DFT results

melt-quenched amorphous InGaZnO4 (quench rate 3 K/ps), Ga atom (with a share of the trapped electrons; neighbours O at 1.84, 1.87 and 1.89 Å; nearest metal In at 2.82 Å; 1.68 Å from the defect) at an O vacancy (charge 0; the missing O was bonded to 1 In and 2 Ga; nearest metals Ga at 1.7 Å, In at 1.9 Å, Ga at 2.4 Å, In at 3.3 Å and Ga at 3.4 Å) | HSE06 ΔSCF on r2SCAN geometries (remark: not checked against measurements; a learned potential made the glass) | Ga 2p XPS binding energy shift vs. the mean over Ga atoms in the defect-free film -0.39 eV
amorphous SiO2 surface with 4.1 OH groups per nm², loss peak (mostly the O-H stretch of OH bonded to Si; the higher in wavenumber of 2 such) in the infrared difference spectrum (after less before, reacting groups only, field normal to the surface, 20 cm-1 line width) of the step O-H* + SiCl4 → O-SiCl3* + HCl, 1.5 nm² surface cell | r2SCAN+rVV10 (remark: such values missed their lab check in r2SCAN+rVV10; one small patch, and a learned potential made the glass; the product may have lower forms) | harmonic frequency 3861 1/cm